crystal & case & theory & remark & mean cation Bader charge in cation plane 7 [e] & mean cation Bader charge in cation plane 8 [e] \\
\hline
MFM capacitor at V = 0 (film: Pca21 Hf0.5Zr0.5O2 (001), both electrodes: IrO2 (100) with O termination) & 8 cation planes thick, ordered alloy, rutile IrO2 strained to fit the film, abrupt single-domain model, polarization counted from cubic fluorite, with 1/2 O added and 1/2 H added for each outermost cation at its top interface, polarized away from the top interface, planes counted from the interface that the polarization points away from & r²SCAN+rVV10 & not checked against measurements & 2.66 & 2.63 \\